- InScS3 (P63/mmc): PBEsol hole mass (harmonic mean over directions) 0.260 m_e
- MoWS4 (Pm), +1% biaxial strain in the (001) plane: GFN1-xTB (tight binding) hole mass (harmonic mean over directions) 0.737 m_e, energy relative to the unstrained cell 2.267 meV/atom, mean in-plane stress, positive in tension 2.068 GPa
- ScInO3 (C2/m): RPBE hole mass (harmonic mean over directions) 2.886 m_e
- SnHfS4 (Pc): PBEsol hole mass (harmonic mean over directions) 0.550 m_e
- MoHfCdO6 (P312): PBEsol hole mass (harmonic mean over directions) 1.167 m_e
- NbTaLiKO6 (R3): LDA (remark: doubtful) hole mass (harmonic mean over directions) 2.421 m_e
- wurtzite SiGe (P6_3mc), +3% biaxial strain in the (0001) plane: r2SCAN (remark: doubtful: the gap is so narrow that the bands may be inverted) hole mass (harmonic mean over directions) 0.152 m_e
- Si2CO6 (C222), at 5 GPa: PBEsol (remark: doubtful) hole mass (harmonic mean over directions) 2.250 m_e
- Pb2ZrTiO6 (lead zirconate titanate 50/50) (P4/mmm): PBEsol hole mass (harmonic mean over directions) 0.433 m_e
- Ga6P3As2Sb (P1): r2SCAN hole mass (harmonic mean over directions) 0.177 m_e
- Sc2Ge2Te5 (P-3m1): rev-vdW-DF2 hole mass (harmonic mean over directions) 0.764 m_e
- AlGa2InO6 (R3): PBE (remark: doubtful) hole mass (harmonic mean over directions) 1.516 m_e
- NbLi2AsO6 (R3): LDA (remark: doubtful) hole mass (harmonic mean over directions) 2.455 m_e
- Ge3Si3N8 (Pm): PBEsol hole mass (harmonic mean over directions) 1.156 m_e
- Sc3InAl2N6 (Cm): PBEsol (remark: doubtful) hole mass (harmonic mean over directions) 0.649 m_e
- LuZn3PAs2 (P-6m2): LDA (remark: doubtful) hole mass (harmonic mean over directions) 0.132 m_e
- CdI2, sheet, +1% biaxial strain in its plane: PW91 hole mass (harmonic mean over directions) 0.686 m_e, energy relative to the unstrained cell 0.878 meV/atom, mean in-plane stress, positive in tension 0.316 N/m
- K2PtI6 (Fm-3m): PBE (remark: doubtful) hole mass (harmonic mean over directions) 0.860 m_e
- Pb3HfZr2S9 (Cmmm): PBEsol (remark: doubtful) hole mass (harmonic mean over directions) 0.777 m_e
- alpha-cristobalite SiO2 (P41212), +1% uniaxial strain along [110]: PBEsol hole mass (harmonic mean over directions) 1.721 m_e, energy relative to the unstrained cell 0.045 meV/atom, uniaxial stress, positive in tension 0.534 GPa
- GaAl2BAs4 (P-42m), -1.2% biaxial strain in the (001) plane: PBEsol (remark: doubtful) hole mass (harmonic mean over directions) 0.332 m_e
- Al2SeS (P-6m2): PBEsol+D3 hole mass (harmonic mean over directions) 0.495 m_e
- InAlN2 (P3m1): PBEsol hole mass (harmonic mean over directions) 0.408 m_e
- Na5Cl3Br2 (Immm): PBE (remark: doubtful) hole mass (harmonic mean over directions) 1.372 m_e